[HSE06] monoclinic HfO₂ (No. 14), Sr_Hf, net spin 0 μB at charge 0 and 1 μB at charge -1, in a metastable form at charge 0 (remark: one charge is never the lowest (negative U); the host also self-traps holes; from an extrapolated curve; such barriers missed their lab check, and real ones can be far lower): classical thermal barrier for hole capture from the 1D configuration-coordinate model, starting charge state -1 = 0.33 eV, Marcus barrier height for hole trapping at the defect with charge -1 = 0.42 eV
[DD-r2SCAN] Si, Ni_Si, net spin 1 μB at charge -1 and 2 μB at charge -2 (remark: the spin is unsure; such barriers missed their lab check, and real ones can be far lower): classical e⁻ capture barrier (CCD curve crossing, q_initial = -1) = 0.00 eV, Marcus barrier for conduction-band electron capture by the -1 charge state = 0.00 eV, Marcus barrier height for hole trapping at the defect with charge -2 = 1.66 eV